First-principles data

[HSE06 ΔSCF on r2SCAN+rVV10 geometries] amorphous InGaZnO4 with 6.9 OH groups/nm², surface O atom (bonded to Zn and Ga, and to Ga of the adsorbate; 0.6 Å below the adsorbate-free surface's top heavy atom) beside the adsorbed product of the step O-GaEt2* + H2O → O-GaEt(OH)* + C2H6 (earlier: GaEt3 binds at O-H and loses Et as C2H6), coverage 0.86 per nm² (remark: its lab check passed, but had no case like this; one small patch, and a learned potential made the glass; the surface is metastable, as it has a lower form; the product may have lower forms): EB(O 1s) (adsorbate-free surface E_vac = 0, calibrated to one experimental line) = 535.03 eV, XPS chemical shift of O 1s from the substrate component = 0.49 eV
[PBEsol ΔSCF on r2SCAN+rVV10 geometries] hydroxylated α-Al2O3(0001) (15.3 bridging OH/nm²), surface O atom (bonded to H and Al, and to B of the adsorbate; donating 2 H bonds to O; 0.5 Å above the adsorbate-free surface's top heavy atom) beside intact adsorbed BCl3, coverage 0.73 per nm² (remark: its lab check passed, but had no case like this; a bond of the surface opens): EB(O 1s) (adsorbate-free surface E_vac = 0, calibrated to one experimental line) = 536.95 eV, XPS chemical shift of O 1s from the substrate component = 2.61 eV
[r2SCAN ΔSCF on r2SCAN+rVV10 geometries] α-cristobalite SiO2(101) with 4.9 single silanols per nm², O atom (in C2H7HfO3Zn; bonded to Zn and Hf; accepting an H bond from O) of the adsorbed product of the step Hf-O-H* + ZnEt2 → Hf-O-ZnEt* + C2H6 (earlier: HfCl4 binds at O-H and loses Cl as HCl, then H2O replaces the grafted group's Cl with OH, releasing HCl (three times)), coverage 0.61 per nm² (remark: its lab check passed, but had no case like this; the product may have lower forms): EB(O 1s) (adsorbate-free surface E_vac = 0, calibrated to one experimental line) = 535.94 eV, XPS chemical shift of O 1s from the substrate component = -2.03 eV, ΔBE_initial(O 1s) vs. substrate peak = -0.98 eV, final-state term of ΔEB(O 1s) relative to the substrate peak = -1.05 eV
[r2SCAN ΔSCF on r2SCAN+rVV10 geometries] HfO2(-111) (monoclinic, clean surface), O atom (bonded to Mo) of intact adsorbed MoO2Cl2, coverage 0.76 per nm² (remark: its lab check passed, but had no case like this): EB(O 1s) (adsorbate-free surface E_vac = 0, calibrated to one experimental line) = 536.17 eV, XPS chemical shift of O 1s from the substrate component = 0.69 eV, ΔBE_initial(O 1s) vs. substrate peak = 1.04 eV, final-state term of ΔEB(O 1s) relative to the substrate peak = -0.35 eV
[r2SCAN ΔSCF on r2SCAN+rVV10 geometries] clean NiSi(010) (Pnma setting, b the shortest axis), O atom (in OS; bonded to S, and to Si of the surface) of reacted SOCl2 (split into OS (on Ni and Si) and 2 × Cl (on Si)), coverage 0.89 per nm² (remark: its lab check passed, but had no case like this; the thin slab distorts; the surface is metastable, as it has a lower form; other products may be lower): O 1s binding energy (referenced to the Fermi level, calibrated to one measured line) = 530.94 eV
[r2SCAN ΔSCF on r2SCAN+rVV10 geometries] CoSi2(111) (bare, Si-Co-Si termination), O atom (bonded to N, and to Si of the surface) of intact adsorbed NO, coverage 0.91 per nm² (remark: its lab check passed, but had no case like this): O 1s binding energy (referenced to the Fermi level, calibrated to one measured line) = 531.17 eV
[HSE06 ΔSCF on r2SCAN+rVV10 geometries] H-terminated Si(100)-(2×1) (one H per dimer atom), O atom (in C2H4O2; bonded to H and C) of reacted acetic acid (inserted into a surface Si-Si bond), coverage 0.85 per nm² (remark: other products may be lower): EB(O 1s) (adsorbate-free surface E_vac = 0, calibrated to one experimental line) = 537.57 eV
[PBEsol ΔSCF on r2SCAN+rVV10 geometries] bare Rh(111) surface, O atom (in C5O5W; bonded to C, and to Rh of the surface) of the adsorbed product of the step W(CO)5* → W(CO)4* + CO* (earlier: W(CO)6 dissociates at its bond to CO), coverage 1.01 per nm² (remark: its lab check passed, but had no case like this; the product may have lower forms): O 1s binding energy (referenced to the Fermi level, calibrated to one measured line) = 531.18 eV
[r2SCAN ΔSCF on r2SCAN+rVV10 geometries] clean MgO(100) surface, surface O atom (bonded to 4 Mg, and to Si of the adsorbate; 0.5 Å above the adsorbate-free surface's top heavy atom) beside reacted SiMe3Cl (split into C3H9Si (on O) and Cl (on Mg)), coverage 0.71 per nm² (remark: its lab check passed, but had no case like this; other products may be lower): EB(O 1s) (adsorbate-free surface E_vac = 0, calibrated to one experimental line) = 535.87 eV, XPS chemical shift of O 1s from the substrate component = 2.00 eV, ΔBE_initial(O 1s) vs. substrate peak = 2.06 eV, final-state term of ΔEB(O 1s) relative to the substrate peak = -0.06 eV
[PBEsol ΔSCF on r2SCAN+rVV10 geometries] OH-terminated m-ZrO2(-111) (4.5 bridging OH nm⁻²), O atom (in HO2; bonded to O, and to 2 Zr of the surface; accepting an H bond from O) of reacted H2O2 (split into HO2 (on Zr) and H (on O)), coverage 0.75 per nm² (remark: its lab check passed, but had no case like this; other products may be lower; less sure, as electrons probably drifted into a level that the hole pulls down): EB(O 1s) (adsorbate-free surface E_vac = 0, calibrated to one experimental line) = 536.99 eV, XPS chemical shift of O 1s from the substrate component = 2.16 eV
[HSE06 ΔSCF on r2SCAN+rVV10 geometries] fluorinated anatase TiO2(101), with 5.2 terminal F and 5.2 bridging F per nm², surface O atom (bonded to 3 Ti; 3.4 Å below the surface's top heavy atom; one of 6 alike) (remark: its lab check passed, but had no case like this): O 1s photoelectron peak position on a vacuum-referenced binding-energy scale calibrated with one experimental line = 537.50 eV, XPS chemical shift of O 1s from the substrate component = -0.04 eV
[PBEsol ΔSCF on r2SCAN+rVV10 geometries] bare Ir(111), O atom (bonded to H and C, and to Ir of the surface) of intact adsorbed CF3COOH, coverage 0.98 per nm² (remark: its lab check passed, but had no case like this): O 1s binding energy (referenced to the Fermi level, calibrated to one measured line) = 532.35 eV